Calculated properties

Compound, System, Theory, Remark, TS N···C distance (bond cleavage) [angstrom], "Imaginary frequency of the transition state (magnitude, rigid slab) [cm^-1]", Bader charge on the adsorbate in the transition state (net) [e], Change in forward activation energy on including zero-point energy [eV]
CHNC(CH3)NC* fragmentation step giving CH3C(N)NC* + CH* on a RuAl(110) slab with an Al/Ru mixed termination, -, rev-vdW-DF2, -, 2.00, 402, -1.86, -0.08
reaction Me-amd* → CH3CNCH3* + CH3N* on Sc/Si-terminated ScSi(010) (axes c < a < b), "Me-amd: N,N'-dimethylacetamidinate", rev-vdW-DF2, "the surface itself rearranges; the barrier may be too low, as DFT didn't follow the whole path", 2.12, 157, -1.80, -0.14